Simulation summary

Formula & Case & Method & Remark & Result \\
\hline
Cl_O defect in amorphous InGaZnO4 & on O site, pre-defect bond distances to Ga/Zn/In = 1.82/2.01/2.11 Å & DFT-HSE06 & a learned potential made the glass; not checked against measurements; one site in one model & energy change on filling the oxygen vacancy from ½Cl2 (charge 0 before and +1 after, Fermi level at the conduction band edge, negative if favourable) -1.56 eV; energy change on filling the oxygen vacancy from ½Cl2 (charge +2 before and +1 after, Fermi level at the conduction band edge, negative if favourable) -2.02 eV \\
Cl-for-O substitution in amorphous In-Ga oxide with 1 In to every 5 Ga & in place of an O atom that had two Ga neighbors at 1.87 and 1.89 Å and one In neighbor at 2.13 Å & DD-PBE0 & a learned potential made the glass; not checked against measurements; one site in one model; includes a lasting rearrangement of the glass & energy change on filling the oxygen vacancy from ½Cl2 (charge 0 before and +1 after, Fermi level at the conduction band edge, negative if favourable) -1.33 eV \\
Cl on O's site in amorphous In-Zn oxide (In:Zn = 1:2) & at an O site originally bonded to Zn at 2.02 Å, Zn at 2.04 Å, In at 2.09 Å, In at 2.16 Å & DD-PBE0 & a learned potential made the glass; not checked against measurements; one site in one model & energy change on filling the oxygen vacancy from ½Cl2 (charge 0 before and +1 after, Fermi level at the conduction band edge, negative if favourable) -1.39 eV; energy change on filling the oxygen vacancy from ½Cl2 (charge +2 before and +1 after, Fermi level at the conduction band edge, negative if favourable) -1.46 eV \\
F-for-O substitution in amorphous In-Ga oxide with 3 In to every 1 Ga & at an O site with original In–O bond lengths of 2.06, 2.07 and 2.10 Å & DFT-r2SCAN & a learned potential made the glass; not checked against measurements; one site in one model & energy change on filling the oxygen vacancy from ½F2 (charge 0 before and +1 after, Fermi level at the conduction band edge, negative if favourable) -5.11 eV; energy change on filling the oxygen vacancy from ½F2 (charge +2 before and +1 after, Fermi level at the conduction band edge, negative if favourable) -4.22 eV \\
Cl on O's site in amorphous In-Zn oxide (In:Zn = 1:3) & at an O site originally bonded to In at 2.08 Å, In at 2.11 Å, Zn at 2.15 Å, In at 2.35 Å & HSE06 (relaxed in HSE06) & a learned potential made the glass; not checked against measurements; one site in one model & energy change on filling the oxygen vacancy from ½Cl2 (charge 0 before and +1 after, Fermi level at the conduction band edge, negative if favourable) -1.11 eV; energy change on filling the oxygen vacancy from ½Cl2 (charge +2 before and +1 after, Fermi level at the conduction band edge, negative if favourable) -0.62 eV \\
F-for-O substitution in amorphous Ga-Zn oxide with 1 Ga to every 1 Zn & at an O site with original Ga–O bond lengths of 1.88, 1.88 and 1.97 Å & HISS & a learned potential made the glass; not checked against measurements; one site in one model & energy change on filling the oxygen vacancy from ½F2 (charge 0 before and +1 after, Fermi level at the conduction band edge, negative if favourable) -3.80 eV; energy change on filling the oxygen vacancy from ½F2 (charge +2 before and +1 after, Fermi level at the conduction band edge, negative if favourable) -5.28 eV \\
Cl-for-O substitution in amorphous Ga-Zn oxide with 2 Ga to every 1 Zn & in place of an O atom that had two Ga neighbors at 1.84 and 1.88 Å and one Zn neighbor at 1.96 Å & DFT-HSE06 & a learned potential made the glass; not checked against measurements; one site in one model & energy change on filling the oxygen vacancy from ½Cl2 (charge 0 before and +1 after, Fermi level at the conduction band edge, negative if favourable) -1.46 eV; energy change on filling the oxygen vacancy from ½Cl2 (charge +2 before and +1 after, Fermi level at the conduction band edge, negative if favourable) -2.63 eV \\
F on O's site in amorphous In-Ga-Zn oxide (In:Ga:Zn = 4:1:1) & at an O site originally bonded to Ga at 1.82 Å, In at 2.11 Å, In at 2.17 Å & DFT-HSE06 & a learned potential made the glass; not checked against measurements; one site in one model & energy change on filling the oxygen vacancy from ½F2 (charge 0 before and +1 after, Fermi level at the conduction band edge, negative if favourable) -4.81 eV; energy change on filling the oxygen vacancy from ½F2 (charge +2 before and +1 after, Fermi level at the conduction band edge, negative if favourable) -3.97 eV \\
N on O's site in amorphous In-Ga-Zn oxide (In:Ga:Zn = 1:4:1) & at an O site originally bonded to Ga at 1.85 Å, Ga at 1.91 Å, Ga at 2.01 Å & DD-PBE0 & a learned potential made the glass; not checked against measurements, and a related check on crystals missed; one site in one model & energy change on filling the oxygen vacancy from ½N2 (charge 0 before and -1 after, Fermi level at the conduction band edge, negative if favourable) -0.78 eV; energy change on filling the oxygen vacancy from ½N2 (charge +2 before and -1 after, Fermi level at the conduction band edge, negative if favourable) -1.70 eV \\
nitrogen substituting for oxygen in amorphous indium gallium zinc oxide (In:Ga:Zn = 2:1:2) & oxygen position formerly bound to one gallium (1.90 Å) and three zinc atoms (2.05, 2.05, 2.05 Å) & HSE06 (relaxed in HSE06) & a learned potential made the glass; not checked against measurements, and a related check on crystals missed; one site in one model & energy change on filling the oxygen vacancy from ½N2 (charge 0 before and -1 after, Fermi level at the conduction band edge, negative if favourable) -0.12 eV \\
F on O's site in amorphous In-Ga-Zn oxide (In:Ga:Zn = 4:2:3) & at an O site originally bonded to Ga at 1.83 Å, Zn at 2.03 Å, In at 2.18 Å & DFT-r2SCAN & a learned potential made the glass; not checked against measurements; one site in one model & energy change on filling the oxygen vacancy from ½F2 (charge 0 before and +1 after, Fermi level at the conduction band edge, negative if favourable) -5.28 eV; energy change on filling the oxygen vacancy from ½F2 (charge +2 before and +1 after, Fermi level at the conduction band edge, negative if favourable) -4.92 eV \\
F-for-O substitution in amorphous In-Zn oxide with 5 In to every 1 Zn & first shell of the O site before the defect is introduced: Zn at 1.93 Å, In at 2.10 and 2.14 Å & DD-PBE0 & a learned potential made the glass; not checked against measurements; one site in one model & energy change on filling the oxygen vacancy from ½F2 (charge 0 before and +1 after, Fermi level at the conduction band edge, negative if favourable) -5.12 eV; energy change on filling the oxygen vacancy from ½F2 (charge +2 before and +1 after, Fermi level at the conduction band edge, negative if favourable) -4.23 eV \\
F-for-O substitution in amorphous In-Ga oxide with 2 In to every 1 Ga & first shell of the O site before the defect is introduced: Ga at 1.83 Å, In at 2.03 and 2.11 Å & DFT-r2SCAN & a learned potential made the glass; not checked against measurements; one site in one model & energy change on filling the oxygen vacancy from ½F2 (charge 0 before and +1 after, Fermi level at the conduction band edge, negative if favourable) -4.87 eV; energy change on filling the oxygen vacancy from ½F2 (charge +2 before and +1 after, Fermi level at the conduction band edge, negative if favourable) -4.24 eV \\
N-for-O substitution in amorphous In-Zn oxide with 1 In to every 1 Zn & at the oxygen position bound to zinc at 1.97, 1.98 and 2.02 Å and to indium at 2.21 Å before defect formation & DFT-r2SCAN & a learned potential made the glass; not checked against measurements, and a related check on crystals missed; one site in one model & energy change on filling the oxygen vacancy from ½N2 (charge 0 before and -1 after, Fermi level at the conduction band edge, negative if favourable) 0.41 eV; energy change on filling the oxygen vacancy from ½N2 (charge +2 before and -1 after, Fermi level at the conduction band edge, negative if favourable) 1.62 eV \\
N-for-O substitution in amorphous Ga-Zn oxide with 1 Ga to every 5 Zn & oxygen position formerly bound to one gallium (1.87 Å) and three zinc atoms (2.02, 2.03, 2.12 Å) & HSE06 (relaxed in HSE06) & a learned potential made the glass; not checked against measurements, and a related check on crystals missed; one site in one model & energy change on filling the oxygen vacancy from ½N2 (charge 0 before and -1 after, Fermi level at the conduction band edge, negative if favourable) -0.28 eV; energy change on filling the oxygen vacancy from ½N2 (charge +2 before and -1 after, Fermi level at the conduction band edge, negative if favourable) -0.40 eV \\
nitrogen substituting for oxygen in amorphous indium gallium zinc oxide (In:Ga:Zn = 2:1:3) & in place of an O atom that had two Zn neighbors at 1.88 and 1.92 Å and one In neighbor at 2.04 Å & HISS & a learned potential made the glass; not checked against measurements, and a related check on crystals missed; one site in one model & energy change on filling the oxygen vacancy from ½N2 (charge 0 before and -1 after, Fermi level at the conduction band edge, negative if favourable) 0.70 eV; energy change on filling the oxygen vacancy from ½N2 (charge +2 before and -1 after, Fermi level at the conduction band edge, negative if favourable) 0.00 eV \\